Simulation summary

one added water molecule (whole or as two hydroxyls) in amorphous In-Ga oxide (In:Ga = 1:5), at a site beside a void where it rests at charge 0 as two hydroxyls, with O bonded to Ga at 1.94 Å, In at 2.18 Å, In at 2.62 Å, and O bonded to Ga at 2.06 Å, In at 2.15 Å, Fermi level at the conduction band minimum, against water vapour by HSE06 hybrid DFT (remark: a learned potential made the glass; not checked against measurements, and a related check on crystals missed; without dispersion; one site in one model; includes a lasting rearrangement of the glass) => formation energy in charge state 0 -0.52 eV
monolayer of SnS-type SiGeS₂ whose upper sublayer holds Si and S and whose lower sublayer holds Ge and S, structural relaxation initialized in a polar state by HSE06 on r²SCAN+rVV10 geometries (remark: not checked against measurements; another form is lower than the polar one) => calculated energy gap 2.2 eV
α-Al2O3 (R-3c), C on Al's site next to a vacancy of Al, charge 0, spin 1, about C1 symmetry, nucleus: O with 4 Al at 1.86 to 2.04 Å, 9.98 Å from the atom with the most spin by HSE06 hybrid DFT (remark: the ground state is unsure) => isotropic ¹⁷O hyperfine constant A_iso -13.7 MHz, anisotropic part b of the ¹⁷O hyperfine interaction (A∥ = a_iso + 2b) -11.1 MHz, ¹⁷O NQCC 3.16 MHz, η_EFG 0.59, Voronoi spin population of the atom 0.126 electrons, l = 0 projected spin population in the atom's PAW sphere 0.004 electrons
monoclinic zirconia (P2₁/c, no. 14), Ti_{Zr}, charge -1, spin 1/2, about C1 symmetry, nucleus: Ti with 7 O at 2.03 to 2.34 Å, part of the defect and with the most spin by HSE06 hybrid DFT (remark: transition-metal guests' couplings missed their lab check; the orbital term is left out, and may be large) => ⁴⁷Ti anisotropic hyperfine coupling b (A∥ = a + 2b) 16.6 MHz
substrate-free HfO₂ film 6 cation layers thick, cut parallel to the (010) plane of the antipolar Pbca crystal, hkl for a 10.0 × 5.2 × 5.0 Å cell, ε_biax = -3%, bare by r²SCAN+rVV10 (remark: not checked against measurements) => magnitude of the in-plane cation off-centering relative to the anions at the slab center 0.113 Å, magnitude of the out-of-plane cation–anion polar displacement at the film center 0.000 Å
N on C's site with added H near the interface of nitrided SiO2 on the polar faces of 4H-SiC, 6.4 Å into the 4H-SiC from interface 1, the Si face, (0001), of 4H-SiC against nitrided SiO2 by r2SCAN meta-GGA (remark: one site in one model; its depth differs with its charge; not checked against measurements) => hydrogen binding energy referenced to the isolated atom (ε_F = E_VBM of 4H-SiC, positive if favorable) 0.92 eV
ruthenium aluminide (Pm3̄m, no. 221), Be_{Ru}, chemical-potential range limited by precipitation of the pure elements or by vacancies forming spontaneously, without other compounds as competing phases by PBEsol on r²SCAN geometries (remark: not checked against measurements) => Be impurity formation energy in the Ru-rich limit, referenced to bulk Be 0.86 eV, Be impurity formation energy in the Al-rich limit, referenced to bulk Be -0.39 eV
reaction Sc(CH3NC(CH3)NCH2)Cp2* → ScCp2* + CH3NC(CH3)NCH2* on Sc/Si-terminated ScSi(010) (axes c < a < b) by harmonic transition-state theory on rev-vdW-DF2 (remark: this method missed its lab check on barriers; an adsorbate's ring lies on the surface, and has nearly left its metal; only an estimate, as no saddle converged) => log10 of the forward rate coefficient in s⁻¹ at 200 °C 1.9, log10 of the forward rate coefficient in s⁻¹ at 300 °C 3.8, log10 of the forward rate coefficient in s⁻¹ at 400 °C 5.1
Ta on the Ni site at the Σ3 (111)[11̄0] symmetric tilt grain boundary of CsCl-type NiAl, GB solute coverage = 1.76 atoms nm⁻² by PBEsol + Landauer transport (remark: the same calculation in r2SCAN missed its lab check on pure metals' clean boundaries; may not be converged) => excess specific resistance relative to the clean boundary 0.724 fΩ m², specific resistance 1.40 fΩ m², mean probability of electron backscattering at the interface 60.3 %, Landauer conductance per unit cross-sectional area 0.4299 ×10¹⁵ S/m²
Ni(CH2CHCH2)Cp adsorbed on Ni-terminated δ-Ni2Si(100) (axes b < a < c) precovered with 1.9 CH2CHCH2 per nm², surface cell area 1.05 nm² by r²SCAN+rVV10//rev-vdW-DF2 (remark: the same calculation in rev-vdW-DF2 missed its lab check on clean surfaces) => formation energy relative to gaseous Ni(CH2CHCH2)Cp -2.31 eV
uncovered (111) face of iridium, band of the Si-H stretch of SiH2 bonded to three Ir (the lower in wavenumber of 2 such; one mode per cell) at the reacting site before the step SiH3* → SiH2* + H* (earlier: SiH4 dissociates at its bond to H), cell area 1.0 nm² by r²SCAN+rVV10 (remark: not checked against measurements; one H had left the Si atom beforehand, which the equation doesn't show) => surface-normal component of the infrared intensity per cell 2.5 km/mol
4H-silicon carbide, pair made of arsenic on the silicon site and vanadium on the silicon site, ground-state configuration in each charge state by HSE06 hybrid DFT (remark: not checked against measurements) => defect relaxation volume for q = 0 7.8 Å^3, dE_f/dε for biaxial strain in the (001) plane, tension positive, q = 0 -232 meV/%, lowest slope of formation energy vs. tensile strain among defect orientations, uniaxial stress along [100], charge 0 -93 meV/%, strain derivative of the defect formation energy for uniaxial stress along [100] (tensile strain positive), charge state 0, maximum over defect orientations -91 meV/%
wurtzite AlN with Ca on 6.25% of the cation sites and compensating vacancies on 2.08% of the N sites, zero stress, single Al₄₅Ca₃N₄₇ SQS, homogeneous polarization switching via the nonpolar h-BN-like phase by r²SCAN+rVV10 (remark: this method missed its lab check; real films switch at far lower fields) => E_c (intrinsic, max. path slope, forward) 28.1 MV/cm, intrinsic E_c from the steepest slope of the path (backward) 29.0 MV/cm
aluminum (Fm3̄m, no. 225), Sb impurity by optB86b-vdW on r²SCAN geometries (remark: the same calculation in r2SCAN missed its lab check on differences between solutes) => Q_vac (equilibrium, from the most stable site) 0.77 eV
a-InGaZnO (In:Ga:Zn = 10:1:1), In atom (bonded to 5 O; 3.50 Å from the defect) at an O vacancy with one H 2.5 Å away (charge -1; as H on metal; the missing O was bonded to 2 In and 1 Ga; the metals nearest to the vacant site are In at 1.4 Å, Ga at 1.6 Å, In at 2.2 Å, In at 3.2 Å and In at 3.5 Å) by HSE06 on r²SCAN geometries (remark: such values missed their lab check, which had only other elements; a learned potential made the glass; metals trap two of the electrons, and in HSE06 such forms are almost never as stable as charge +1) => quadrupole coupling constant C_Q of ¹¹⁵In -227 MHz
amorphous Ga2O3, Ga atom (bonded to 5 O; to 6 O without the defect; 3.03 Å from the defect) at interstitial H (charge -1; as a hydroxyl; nearest metals Ga at 2.4 Å, Ga at 2.5 Å, Ga at 2.6 Å, Ga at 2.6 Å and Ga at 2.9 Å) by r2SCAN meta-GGA (remark: not checked against measurements; a learned potential made the glass; metals trap two of the electrons; includes a lasting rearrangement of the glass; without the cell's charged background, about 0.2 eV higher per unit of positive charge; with the core hole its sign may differ) => initial-state Ga 1s core-level binding energy shift relative to the Ga average in the defect-free film -0.42 eV, Ga 1s BE shift (initial state only, same atom, defective minus pristine) 0.19 eV
zincblende gallium arsenide (F4̄3m, no. 216), Na_{Ga}, ground-state configuration in each charge state by HSE06 hybrid DFT => (-1/-2) charge transition level above the VBM at -1.5% hydrostatic volume change 0.516 eV, (-1/-2) charge transition level above the VBM at +1.5% hydrostatic volume change 0.497 eV, charge transition level ε(-1/-2) relative to the VBM at -2% biaxial strain in the (001) plane, most favorable defect orientation 0.455 eV, charge transition level ε(-1/-2) relative to the VBM at +2% biaxial strain in the (001) plane, most favorable defect orientation 0.363 eV, defect level E(-1/-2) − E_v in the most stable orientation, uniaxially stressed along [110] to -1% strain 0.462 eV, defect level E(-1/-2) − E_v in the most stable orientation, uniaxially stressed along [110] to +1% strain 0.476 eV
the gas-phase protolysis MoO2I2 + (CH3)3CNH2 → MoO2((CH3)3CNH)I + HI by ωB97X-D3(BJ) => Δ‡S at 298 K and 1 bar (singlet PES, referenced to separated reactants) -177.8 J/(mol K), ΔE_ZPE (singlet TS minus separated reactants) -11.8 kJ/mol
[Ru(NH₃)₆(H₂O)]⁴⁺ in the aqueous phase, singlet capped-trigonal-prismatic complex by B3LYP-D4/C-PCM with 12 explicit outer waters => mean ruthenium–ammonia bond length 2.129 Å, mean Ru–O(water) bond distance 2.056 Å, number of solute–outer water hydrogen bonds with the solute as donor 14, number of H-bonds accepted from outer-shell waters 0.00
bond-breaking step CH₂NH₂* → CH₂* + NH₂* on η2-CuAl(001) (b < c < a) terminated in Al/Cu by rev-vdW-DF2 => d_TS(C-N), breaking bond 2.74 Å, imaginary frequency of the transition state (magnitude, rigid slab) 217 cm^-1, q_ads(TS), net Bader charge -1.39 e, ΔZPE‡ (forward) -0.21 eV
Cr_Mo in free-standing monolayer MoSi₂N₄ by dielectric-dependent range-separated hybrid r²SCAN (remark: a charge is only barely stable; such values missed their lab check) => transition level ε(1+/0) measured from the VBM 0.13 eV, donor ionization energy (1+/0) 2.72 eV, ε(+1/0) − E_vac -5.90 eV
YAG garnet, Niᵢ by HSE06 hybrid DFT => shortest Ni–O bond length, q = +3 1.73 Å, shortest Ni–O bond length, q = +2 1.86 Å, shortest Ni–O bond length, q = +1 1.86 Å, shortest Ni–O bond length, q = 0 1.78 Å
the gas-phase dissociative ionization e⁻ + MoO2(OiPr) → MoO2 + OiPr⁺ (rearranged) + 2 e⁻ by CCSD(T)//ωB97X-D3(BJ) (remark: not checked against measurements; some of this molecule's thresholds have a large triples correction) => 0 K thermochemical limit for the reaction 10.37 eV
(111)-oriented SrF₂ surface, reaction Sr* + 2 F* + NH3(g) → Sr vacancy + SrF(NH2)(g) + HF(g) at a top Sr atom (originally bonded to 7 F), 1.29 nm² surface cell by rev-vdW-DF2//r²SCAN+rVV10 (remark: r2SCAN+rVV10 missed its lab check on which materials etch) => overall reaction energy, normalised to the number of atoms removed 7.86 eV